N₂H₄ on Rh(211) with 2.8 preadsorbed CH₂CHCH₂ per nm², slab cell with a surface area of 1.07 nm²
functional: RPBE//rev-vdW-DF2
remark: the same calculation in rev-vdW-DF2 missed its lab check on clean surfaces
adsorption energy E_ads (negative = bound): -0.14 eV
E_ads − E_ads(clean surface), positive if weaker: 0.79 eV

vacant O site in amorphous Ga–Zn oxide (Ga:Zn = 1:5), mean over samples
functional: HSE06 (relaxed in HSE06) + transition-state theory with r2SCAN prefactors
remark: a learned potential made the glass; not checked against measurements
log10 D (cm²/s) at 100 °C, EF at the CBM, with trapping in charge state 0: -25.0
log10 D (cm²/s) at 200 °C, EF at the CBM, with trapping in charge state 0: -19.9

the reaction Ti(N(CH3)2)2Cl2* → Ti(CH3NCH2)(N(CH3)2)Cl2* + H* on Al-terminated γ-TiAl(110) precovered with 5.8 C2H5 per nm², 1.37 nm² cell
functional: harmonic transition-state theory on rev-vdW-DF2
remark: this method missed its lab check on clean surfaces' barriers; the surface itself rearranges; may include a further rebuilding of the surface; may be too fast, as any rise to the separated fragments isn't counted
log10 of the forward rate constant in s⁻¹ at 200 °C: -7.9
log10 of the forward rate constant in s⁻¹ at 300 °C: -4.4
log10 of the forward rate constant in s⁻¹ at 400 °C: -1.9
log₁₀ of the reaction probability per gas-surface collision at 300 °C, without blocking by the layer: -17.5

bare Al(111) surface, Ru atom (in O3Ru; bonded to 3 O, and to Al of the surface) of reacted RuO4 (split into O3Ru (on Al) and O (on Al)), adsorption density 0.91 nm⁻²
functional: r2SCAN on r2SCAN+rVV10 geometries
remark: other products may be lower
ground-state Bader charge of Ru: 0.58 e
final-state partial charge on Ru from Bader analysis, including the charge of the core hole: 0.38 e
gain in QTAIM electron population of the adsorbate due to the core hole (exaggerates the charge transfer): 1.05

amorphous ZrF4, top Zr atom (originally bonded to 6 F) carrying 3 C2H5 (the surface has 3 F fewer), 1.39 nm² cell
functional: r2SCAN+rVV10
remark: one site of one small amorphous model
Bader charge q of the zirconium atom: 2.41 e
net Bader charge of all ligands: -1.26 e
Δz of the Zr atom (positive outward): 0.35 Å
d_min(Zr–surface): 2.11 Å
number of bonds still linking the Zr atom to the surface: 4

Sn–O bond cleavage in Sn(OH)-OSnOH (a cluster model of SnO) by HF in aqueous solution, 3 additional explicit waters, etchant concentration 1 mol/L, via initial coordination of the entering group to the metal
functional: ωB97M-V/SMD//B3LYP-D4
remark: this method missed its lab check; the change with temperature is unreliable; rough, as its top isn't a saddle; the metal has fewer neighbors than in many solids, so may react far more easily than its film; the metal may hold too few waters; ωB97M-V's barriers on metals are below measured ones; forms with a further bridge, which can be much lower, were left out
ΔG‡ at 80 °C (maximum rise in G from the reactants or any prior minimum): 32.9 kJ mol⁻¹
lg(k/s⁻¹) per bond from Eyring theory at 80 °C and c(etchant) = 1 mol/L: 8.0

C1 Hf1 (space group Fm3̄m), Ru substituting for C
functional: r2SCAN
Bader charge on Ru: -1.43 e
atomic magnetic moment of ruthenium: 0 μB
defect relaxation volume: 15.1 Å³
d_min(Ru-Hf): 2.37 Å
d_min(Ru-C): 2.87 Å

zinc-blende GaAs (space group F4̄3m), Ag in an interstitial position, defect charge of +1
functional: r2SCAN
remark: such values missed their lab check; one k-point can split like atoms by about 0.3 eV
initial-state contribution to the As 3d XPS binding-energy shift from the pristine crystal, averaged over 6 atoms 2.9 Å from the defect centre: 0.33 eV

S guest atoms at the symmetric (101̄3)[12̄10] tilt boundary of hcp Ru, solute coverage of 1.5 nm⁻²
functional: r2SCAN
remark: this method missed its lab check
ΔE_seg of the lowest-energy segregation site vs. the most stable bulk Ru site (negative = favourable): -1.39 eV

CdF2(111), reaction CdI* + F* + HI(g) → CdI2* + HF(g) at a top Cd atom (originally bonded to 7 F), 1.50 nm² cell
functional: r2SCAN+rVV10
remark: not checked against measurements; a state may be metastable
ΔE of ligand uptake: -1.05 eV

reaction Sc(Me-amd)Cp2* → Sc(CH3NC(CH3)NCH2)Cp2* + H* on Al/Sc-terminated Al3Sc(111) precovered with 6.9 H per nm², 2.03 nm² cell, Me-amd: N,N'-dimethylacetamidinate
functional: RPBE//rev-vdW-DF2
remark: the search may have missed a lower arrangement of the layer
Ea,app (from the gas-phase reactant): 1.78 eV
transition-state destabilisation relative to the clean surface, both energies referenced to the gas (positive = less stable): 0.38 eV

gas-phase dissociative ionization e⁻ + CH2NMe2 → NMe2⁺ (rearranged) + CH2 + 2 e⁻, parent molecule: dimethylaminomethyl radical
functional: PBE0-D3(BJ)//ωB97X-D3(BJ)
remark: not checked against measurements
0 K thermochemical threshold energy: 9.95 eV

Rh1 Si1 (space group Pnma), migration of the Mo interstitial, short axis b, intermediate axis a, long axis c
functional: RPBE on r2SCAN geometries
remark: not checked against measurements
activation energy for migration in the [010] direction: 0.86 eV
barrier to long-range 3D migration: 1.37 eV
formation energy of the highest transition state for Mo migration, referenced to bulk Mo: 4.77 eV
relative energy of the true interstitial configuration, referenced to the most stable configuration with the atom on a host site: 0.39 eV
direct interstitial hopping barrier (no intermediate substitutional configuration): 1.10 eV

a-SiO₂ (1 OH per 6 Si, Si₃₆O₇₅H₆ supercell), reaction Si-O + CH3OH → Si-OCH3 + H-O of one molecule with one Si-O bond, for one representative 1.62 Å Si–O bond, attacked Si coordinated by 4 O, leaving O by 2 Si, Si–O–Si angle 128°
functional: PBE0-D3(BJ) on r2SCAN+rVV10 geometries
remark: not checked against measurements; the glass is a bond-switching model
ΔE(free molecule + empty glass → pre-reaction complex): -0.06 eV

hydroxylated monoclinic HfO2(-111), with 2.3 terminal OH and 2.3 bridging OH per nm², band of the antisymmetric Si-Cl stretch of Cl bonded to Hf and Si (mixed with the antisymmetric Hf-O stretch of O bonded to three Hf and Si; one mode per cell) at the reacting site after the step O-H* + Si2Cl6 → O-Si(SiCl3)Cl2* + HCl (SiCl3 = trichlorosilyl), 1.3 nm² cell
functional: PBEsol
remark: the product may have lower forms
mean bond distance of the stretching bonds: 2.230 Å

reaction Cu(P(CH3)3)(Cp)* → Cu(Cp)* + P(CH3)3* on Al-terminated θ-CuAl2(001) precovered with 2.7 CH3CH(CH2)CH3 per nm², slab cell with a surface area of 1.83 nm²
functional: rev-vdW-DF2
remark: this method missed its lab check on clean surfaces' barriers; the surface itself rearranges; a bond is so stretched that an adsorbate may be little more than its pieces; the layer rearranges into a higher form than its reference, and a lower one may exist; the search may have missed a lower arrangement of the layer
reaction barrier measured from the adsorbed reactant: 0.35 eV